With GGA-PBE, we obtain for Pb3SnTe4 (space group P4/mmm) (-1.2% biaxial strain in the (001) plane) a directional harmonic mean hole mass ⟨1/mh*⟩⁻¹ of 0.080 m_0, a strain energy per atom of 3.791 meV per atom and an average in-plane stress (tensile positive) of -1.494 GPa.
Calculations on Zn6SeTe5 (space group P3m1) (uniaxially strained by -2% along [1-100]) with r²SCAN yield a directional harmonic mean hole mass ⟨1/mh*⟩⁻¹ of 0.291 m_0.
Calculations on K3Sb2Cl9 (space group P321) (-3% (0001) biaxial strain) with optB88-vdW yield a directional harmonic mean hole mass ⟨1/mh*⟩⁻¹ of 0.967 m_0.
Calculations on Rh2O3 (space group R-3c) (+1.5% biaxial strain in the (10-10) plane, other dimensions held) with GGA-PBE yield a directional harmonic mean hole mass ⟨1/mh*⟩⁻¹ of 2.302 m_0, a strain energy per atom of 6.872 meV per atom and an average in-plane stress (tensile positive) of 6.816 GPa.
With LDA, we obtain for Sr2HfGeO6 (space group Fm-3m) (remark: doubtful) a directional harmonic mean hole mass ⟨1/mh*⟩⁻¹ of 1.129 m_0.
With GGA-PBEsol, we obtain for HfGe2SiO8 (space group P3m1) (remark: doubtful) a directional harmonic mean hole mass ⟨1/mh*⟩⁻¹ of 1.886 m_0.
With PBE+D3(BJ), we obtain for ordered AlSe0.5S0.5 (space group P3m1) (+1.5% (0001) biaxial strain) a directional harmonic mean hole mass ⟨1/mh*⟩⁻¹ of 0.504 m_0, a strain energy per atom of 3.849 meV per atom and an average in-plane stress (tensile positive) of 1.769 GPa.
With GGA-PBE, we obtain for ordered InCl0.5Br0.5 (space group R-3m) (remark: doubtful) a directional harmonic mean hole mass ⟨1/mh*⟩⁻¹ of 0.252 m_0.
With GGA-PBEsol, we obtain for SnGeSi2O8 (space group Pmmm) a directional harmonic mean hole mass ⟨1/mh*⟩⁻¹ of 1.397 m_0, a Voigt–Reuss–Hill shear modulus of 136.9 GPa, a Hill-averaged Young's modulus of 346.0 GPa, a polycrystalline Poisson's ratio ν (Hill average) of 0.263 and a polycrystalline longitudinal elastic wave velocity vl of 8.777 km/s.
Calculations on PbHfO2S (space group P4/mmm) with rev-vdW-DF2 (remark: doubtful) yield a directional harmonic mean hole mass ⟨1/mh*⟩⁻¹ of 1.751 m_0.
With PBE+U, we obtain for TiGeO4 (space group F-43m) (remark: doubtful) a directional harmonic mean hole mass ⟨1/mh*⟩⁻¹ of 2.323 m_0.
With GGA-PBE, we obtain for ordered W0.5Mo0.5O3 (space group Cmm2) (remark: doubtful) a directional harmonic mean hole mass ⟨1/mh*⟩⁻¹ of 1.747 m_0.
With PBE+D3(BJ), we obtain for AgAlO2 (space group R3m) (at 4.5 GPa) a directional harmonic mean hole mass ⟨1/mh*⟩⁻¹ of 1.226 m_0.
Calculations on YGaAl2N4 (space group C2/m) (uniaxially strained by -0.5% along [100]) with r²SCAN yield a directional harmonic mean hole mass ⟨1/mh*⟩⁻¹ of 0.480 m_0, a strain energy per atom of 0.341 meV per atom and a stress along the uniaxial loading direction (positive for tension) of -2.098 GPa.
Calculations on CsKH6HfO6 (space group R3) with r²SCAN (remark: doubtful) yield a directional harmonic mean hole mass ⟨1/mh*⟩⁻¹ of 2.731 m_0.
Calculations on MgCdZnO3 (space group P3m1) (uniaxially strained by -1.5% along [1-100]) with WC yield a directional harmonic mean hole mass ⟨1/mh*⟩⁻¹ of 1.084 m_0.